Computed values

TASK predicts that FeRuIr4 in P2/m, monoclinic has a DOS near EF (about ±0.2 eV) of 0.882 states/eV per atom, an electron spin polarization in an energy window around EF of 16.54 % and a largest local magnetic moment (spin contribution) of 3.312 μB.
PBEsol gives Ni7Ge in P-6m2 (+3.6% biaxial strain in the (0001) plane) a perpendicular strain ε⊥ along the (0001) normal of -2.794 %.
r²SCAN gives Cs2CaClI3 in Immm, orthorhombic a G_VRH of 6.22 GPa, an aggregate Young's modulus Y (VRH) of 16.32 GPa, a νH of 0.311, an isotropic aggregate VP of 2.486 km s⁻¹ and a transverse wave speed cT in a polycrystalline solid of 1.302 km s⁻¹.
BLYP gives Pt2Ni in Cmcm, orthorhombic (on the lattice of Ir2Ni) a DOS near EF (about ±0.2 eV) of 1.433 states/eV per atom, an electron spin polarization in an energy window around EF of -40.40 % and a largest local magnetic moment (spin contribution) of 0.663 μB.
PBEsol predicts that GdYP2 in R-3m (+2.4% biaxial strain in the (0001) plane, other dimensions held) has an average nearest-neighbor distance of 2.857 Å, a shortest center-to-vertex distance in the P coordination polyhedron of 2.854 Å and a maximum first-shell P–neighbour separation r_max of 2.865 Å.
r²SCAN predicts that Tl3ClBr2 in P-3m1, trigonal (remark: doubtful) has a direction-averaged hole mass mh (harmonic mean) of 0.443 m_0.
LDA gives C6H3F3 in C2/c, monoclinic (at 1 GPa) (remark: doubtful) a direction-averaged hole mass mh (harmonic mean) of 4.748 m_0.
r²SCAN predicts that Au3Ag4Ni2In3 in P3m1 has a mean atomic volume of 17.6 Å³/atom.
SCAN gives TaAg in Pm-3m, cubic a reflectance at 589 nm of 53.58 %, a refractive index at a wavelength of 589 nm of 2.646, an absorption index k at 589 nm of 3.083, a refractive index at a wavelength of 193 nm of 2.398 and an absorption index k at 193 nm of 2.241.
r2SCAN+D3(BJ) gives KSbCl4 in C2/m, monoclinic a density of 2.851 g/cm^3, an average nearest-neighbor distance of 2.728 Å, a unit-cell edge length a of 11.19 Å, a lattice constant b of 4.135 Å, a length of lattice vector c of 7.941 Å and an angle β between the conventional lattice vectors a and c of 106.4 °.
MS1 predicts that Pb2HfSnO6 in Fm-3m, cubic has an electron band mass of 0.29 m_0.
PBEsol predicts that CsMg4PAs2 in P4/mmm has a heat of formation of -0.66 eV/atom.
PBEsol gives BeCdSi2As4 in I-4, tetragonal a computed min. direct gap of 1.171 eV.
SevenNet-l3i5 (machine-learned potential) predicts that MgTiNi4 in F-43m, cubic has a heat of formation of -0.35 eV/atom.
r²SCAN gives Zr3Rh2Pt in P4/mmm, tetragonal (remark: doubtful) a DOS near EF (about ±0.2 eV) of 0.981 states/eV per atom.
PBEsol predicts that Hf3NbMn4 in Pmmm, orthorhombic has a density of 11.94 g/cm^3, an average nearest-neighbor distance of 2.642 Å, a unit-cell edge length a of 3.086 Å, a lattice constant b of 4.382 Å, a length of lattice vector c of 8.726 Å and a d_avg (Hf site to first-shell neighbours) of 2.823 Å.
vdW-DF predicts that MnFe2Pd2Ni7 in Pmm2, orthorhombic (+1.5% biaxial strain in the (001) plane) has a net magnetic moment μ of 1.20 μ_B/atom.
HSEsol gives SnC in P-4m2, tetragonal a computed VBM–CBM gap of 0.00 eV.
HSE06+D3(BJ) predicts that TlOCl in Pmmn has a computed min. direct gap of 2.344 eV.
PBEsol predicts that FeCo5Li2 in I4/mmm has a mean atomic volume of 10.8 Å³/atom.
r²SCAN gives Lu3ScSb4 in Pm-3m, cubic (-1.5% uniaxial strain along [111]) a unit-cell edge length a of 6.025 Å, a density of 8.027 g/cm^3, an average nearest-neighbor distance of 3.012 Å, a shortest center-to-vertex distance in the Sc coordination polyhedron of 3.012 Å, a maximum first-shell Sc–neighbour separation r_max of 3.012 Å and a mean transverse normal strain of 0.569 %.
HSE06 predicts that LuSbO4 in I4_1/a, tetragonal has a mean atomic volume of 12.1 Å³/atom.
PBEsol0 predicts that ScCsTe2O8 in P-3m1, trigonal (on the lattice of ScCsSe2O8) has a computed VBM–CBM gap of 5.56 eV.
PBEsol gives PtNiAl2 in P4/mmm, tetragonal a DOS near EF (about ±0.2 eV) of 0.384 states/eV per atom, a ⟨vF⟩ of 7.528 10⁵ m/s, a G_VRH of 46.46 GPa, an aggregate Young's modulus Y (VRH) of 128.7 GPa, a relative energy E_rel (reference: Fm-3m structure) of 21.10 meV atom⁻¹ and a νH of 0.385.